Computed values

Q: What does DFT (r2SCAN) give for Sr3DyRhO6 (R-3c)?
A: The field gradient Vzz (O) is 8.06 ×10²¹ V/m², the field gradient's asymmetry (O) is 0.17, the quadrupole coupling size (O) is 4.99 MHz and the highest NQR line (O) is 1.49 MHz.

Q: What does DFT (r2SCAN) give for Sr2PbGe2 (Cmmm)?
A: The field gradient Vzz (Ge) is -8.41 ×10²¹ V/m², the field gradient's asymmetry (Ge) is 0.14, the quadrupole coupling size (Ge) is 39.9 MHz and the highest NQR line (Ge) is 6.64 MHz.

Q: What does DFT (r2SCAN) give for LaY2Ni (P4/mmm)?
A: The field gradient Vzz (La) is -12.5 ×10²¹ V/m², the field gradient's asymmetry (La) is 0.00, the quadrupole coupling size (La) is 62.0 MHz, the highest NQR line (La) is 13.3 MHz, the field gradient Vzz (Y) is -0.02 ×10²¹ V/m² and the field gradient Vzz (Ni) is 1.77 ×10²¹ V/m².

Q: What does DFT (r2SCAN) give for BaCuZn (C2/m)?
A: The field gradient Vzz (Ba) is 6.41 ×10²¹ V/m², the field gradient's asymmetry (Ba) is 0.92, the quadrupole coupling size (Ba) is 36.6 MHz, the highest NQR line (Ba) is 20.7 MHz, the field gradient Vzz (Cu) is 4.25 ×10²¹ V/m² and the field gradient's asymmetry (Cu) is 0.82.

Q: What does DFT (r2SCAN) give for TlHgAs3S6 (P2_1/c)?
A: The field gradient Vzz (Tl) is 9.32 ×10²¹ V/m² and the field gradient's asymmetry (Tl) is 0.78.

Q: What does DFT (r2SCAN) give for Ba2Pt2Zn (Fdd2)?
A: The field gradient Vzz (Ba) is 13.0 ×10²¹ V/m², the field gradient's asymmetry (Ba) is 0.80, the quadrupole coupling size (Ba) is 74.2 MHz, the highest NQR line (Ba) is 40.9 MHz, the field gradient Vzz (Zn) is -7.11 ×10²¹ V/m² and the field gradient's asymmetry (Zn) is 0.08.

Q: What does r2SCAN+U give for Ce2ICl5 (Pm)?
A: The field gradient Vzz (I) is 9.42 ×10²¹ V/m², the field gradient's asymmetry (I) is 0.71, the quadrupole coupling size (I) is 157 MHz and the highest NQR line (I) is 43.5 MHz.

Q: What does DFT (r2SCAN) give for HfRh (Pnma)?
A: The field gradient Vzz (Hf) is 17.9 ×10²¹ V/m², the field gradient's asymmetry (Hf) is 0.06, the quadrupole coupling size (Hf) is 1458 MHz, the highest NQR line (Hf) is 312 MHz, the field gradient Vzz (Rh) is -6.45 ×10²¹ V/m² and the field gradient's asymmetry (Rh) is 0.49.